At the r2SCAN meta-GGA level, C3Ge3Sc2Ti4 [C2/c, #15] shows a Sc 3d PDOS per atom integrated over occupied states of 1.8, a Ti 3d PDOS per atom integrated over occupied states of 2.8, an occupied Ti 3d band center relative to the Fermi level of -2.56 eV, a Ge 4s PDOS per atom integrated over occupied states of 1.5, an occupied Ge 4s band center relative to the Fermi level of -8.57 eV and a Ge 4p PDOS per atom integrated over occupied states of 2.9. According to r2SCAN+rVV10, C8H10Br2Cl4N6O2Pd [P-1] has a Cl 3p PDOS per atom integrated over occupied states of 5.5 and a Cl 3p-band center vs. VBM (occupied states) of -2.14 eV. According to r2SCAN+U+rVV10, NiO4S [P2_1/m, #11] has a Ni 3d PDOS per atom integrated over occupied states of 8.2, a Ni 3d-band center vs. VBM (occupied states) of -2.67 eV, a S 3p PDOS per atom integrated over occupied states of 1.2, a S 3p-band center vs. VBM (occupied states) of -6.65 eV, an O 2p PDOS per atom integrated over occupied states of 4.9 and an O 2p-band center vs. VBM (occupied states) of -3.50 eV. According to r2SCAN+rVV10, C13H14AgClN2O4S2 [P-1, #2] has an Ag 4d PDOS per atom integrated over occupied states of 9.8, an Ag 4d-band center vs. VBM (occupied states) of -2.31 eV, a C 2p PDOS per atom integrated over occupied states of 2.8, a C 2p-band center vs. VBM (occupied states) of -5.41 eV, an O 2p PDOS per atom integrated over occupied states of 4.7 and an O 2p-band center vs. VBM (occupied states) of -3.89 eV. According to r2SCAN+rVV10, BrF2Tl [C2/m, #12] has a Tl 6s PDOS per atom integrated over occupied states of 0.8, a Tl 6s-band center vs. VBM (occupied states) of -5.45 eV, a Tl 6p PDOS per atom integrated over occupied states of 0.7, a Tl 6p-band center vs. VBM (occupied states) of -2.94 eV, a Br 4p PDOS per atom integrated over occupied states of 5.1 and a Br 4p-band center vs. VBM (occupied states) of -1.30 eV. At the r2SCAN meta-GGA level, intermetallic Nb6MoZn [I4/mmm, #139] shows a Nb 4d PDOS per atom integrated over occupied states of 4.3, an occupied Nb 4d band center relative to the Fermi level of -1.89 eV, a Mo 4d PDOS per atom integrated over occupied states of 5.4, an occupied Mo 4d band center relative to the Fermi level of -1.96 eV, a Zn 3d PDOS per atom integrated over occupied states of 9.9 and an occupied Zn 3d band center relative to the Fermi level of -7.24 eV. At the r2SCAN+U+rVV10 level, linarite (CuH2O6PbS) shows a Pb 6s PDOS per atom integrated over occupied states of 1.9, a Pb 6s-band center vs. VBM (occupied states) of -5.97 eV, a Pb 6p PDOS per atom integrated over occupied states of 0.9, a Pb 6p-band center vs. VBM (occupied states) of -4.62 eV, a Cu 3d PDOS per atom integrated over occupied states of 9.2 and a Cu 3d-band center vs. VBM (occupied states) of -3.44 eV. According to r2SCAN+rVV10, C6H9GdO9 [P2_1, #4] has a C 2p PDOS per atom integrated over occupied states of 2.2, a C 2p-band center vs. VBM (occupied states) of -5.28 eV, an O 2p PDOS per atom integrated over occupied states of 4.6 and an O 2p-band center vs. VBM (occupied states) of -3.25 eV. According to r2SCAN meta-GGA, intermetallic ZrRhCuSn [F-43m, #216] has a Zr 4d PDOS per atom integrated over occupied states of 3.2, an occupied Zr 4d band center relative to the Fermi level of -2.61 eV, a Rh 4d PDOS per atom integrated over occupied states of 8.4, an occupied Rh 4d band center relative to the Fermi level of -2.75 eV, a Cu 3d PDOS per atom integrated over occupied states of 9.7 and an occupied Cu 3d band center relative to the Fermi level of -3.34 eV. According to r2SCAN meta-GGA, intermetallic PtAu2Ga6 [Immm, #71] has a Pt 5d PDOS per atom integrated over occupied states of 8.9, an occupied Pt 5d band center relative to the Fermi level of -4.11 eV, an Au 5d PDOS per atom integrated over occupied states of 9.5, an occupied Au 5d band center relative to the Fermi level of -5.70 eV, a Ga 4s PDOS per atom integrated over occupied states of 1.2 and an occupied Ga 4s band center relative to the Fermi level of -6.45 eV. According to r2SCAN meta-GGA, intermetallic WMo2 [Cmcm, #63] has a W 5d PDOS per atom integrated over occupied states of 4.8, an occupied W 5d band center relative to the Fermi level of -3.09 eV, a Mo 4d PDOS per atom integrated over occupied states of 5.2 and an occupied Mo 4d band center relative to the Fermi level of -3.06 eV. According to r2SCAN meta-GGA, palladium fluoride (PdF3) [R-3c, #167] has a Pd 4d PDOS per atom integrated over occupied states of 7.9, an occupied Pd 4d band center relative to the Fermi level of -3.46 eV, a F 2p PDOS per atom integrated over occupied states of 5.5 and an occupied F 2p band center relative to the Fermi level of -4.55 eV.